Task: estimate the GGA-PBE result for Co$_{2}$PtPd in I4/mmm, #139.
Answer: density of states within about 0.2 eV of the Fermi energy 1.216 states/eV per atom, average electron speed at the Fermi level 2.986 10⁵ m/s, spin polarization around the Fermi energy -70.94 %, highest spin magnetic moment among all atomic sites 1.908 Bohr magnetons, unscreened plasma energy averaged over polarisation directions 6.177 eV and unscreened plasma energy in the basal plane 6.236 eV

Task: estimate the GGA-PBE result for MnP-type ZrTe (uniaxially strained by +1% along [100]).
Answer: density of states within about 0.2 eV of the Fermi energy 0.398 states/eV per atom, strain energy E$_{s}$ 0.388 meV per atom and uniaxial normal stress (compression negative) 0.620 GPa

Task: estimate the GGA-PBE result for a sheet of YCl3 (-0.75% biaxial strain in its plane) (remark: doubtful).
Answer: electron band mass 2.35 m₀

Q: What does r2SCAN+D3(BJ)-ATM give for MoSeTe in R3m, #160?
A: The hole effective mass (harmonic mean over directions) is 1.101 m₀, the shear modulus (VRH average) is 29.75 GPa, the aggregate Young's modulus Y (VRH) is 72.46 GPa, the c$_{11}$ is 153.2 GPa and the c$_{12}$ is 37.50 GPa.

Task: estimate the GGA-PBEsol result for CoCuSn$_{2}$ in P-3m1, #164 (biaxially strained by -1.6% in the (11-20) plane) (remark: doubtful).
Answer: strain perpendicular to the (11-20) plane 1.841 %

Task: estimate the PET-OMat-S (machine-learned potential) result for Ge4SSe2Te in Cm.
Answer: average volume per atom 24.5 Å³ per atom

Q: What does GGA-PBE give for ordered Sn$_{0.25}$Si$_{0.75}$O$_{2}$ in C2/m, #12 (biaxially strained by +0.5% in the (100) plane)?
A: The hole effective mass (harmonic mean over directions) is 1.374 m₀, the strain energy E$_{s}$ is 0.592 meV per atom and the direction-averaged in-plane stress σ$_{ip}$ (positive for tension) is 2.390 GPa.

Q: What does GGA-PBEsol give for ordered Ba$_{0.5}$Ca$_{0.5}$ZrO$_{3}$ in Imm2, #44?
A: The theoretical lowest direct band-gap energy E$_{dir}$ is 3.640 eV.

Q: What does GGA-PBE give for Ni$_{3}$InSn in Pnma, #62?
A: The lattice constant a is 7.114 Å, the lattice parameter b is 5.250 Å and the c-axis lattice parameter is 8.192 Å.

Task: estimate the SevenNet-0 (machine-learned potential) result for ScI3O9 in P63.
Answer: shear modulus (VRH average) 11.03 GPa, aggregate Young's modulus Y (VRH) 27.56 GPa, c$_{11}$ 40.08 GPa, c$_{12}$ 11.57 GPa, c$_{13}$ 10.90 GPa and c$_{33}$ 23.65 GPa

Task: estimate the GGA-PBE result for Dy$_{17}$La$_{2}$Cr$_{4}$ in I-42m, #121.
Answer: lattice constant a 11.10 Å and c-axis lattice parameter 11.05 Å

Task: estimate the GGA-PBE result for ordered Mg$_{0.75}$Zn$_{0.25}$O in P3m1, #156.
Answer: lattice constant a 3.278 Å, c-axis lattice parameter 10.53 Å, ρ$_{calc}$ 3.428 g/cm³, average nearest-neighbor distance 1.993 Å and shortest interatomic distance involving Zn 2.008 Å